First-principles data

Calculations on the reaction H2S(g) → S(surface) + H2(g) on initially bare ZrN(100), after adsorbing 4.8 S per nm² (0.84 nm² cell) with r2SCAN+rVV10 (remark: not checked against measurements; a rebuilt layer, which a real surface needn't reach) yield a mean energy of reaction for building up this coverage from zero of -1.67 eV.
With HSE06//r2SCAN+rVV10, we obtain for the reaction HI(g) → I(surface) + 1/2 H2(g) on I-covered Ge(100) at 12.5 I atoms/nm², starting from the clean p(2×2) buckled-dimer surface (1.28 nm² cell) (remark: r2SCAN+rVV10 missed its lab check on metals; a lower structure may exist; a rebuilt layer, which a real surface needn't reach) a mean energy of reaction for building up this coverage from zero of -0.66 eV.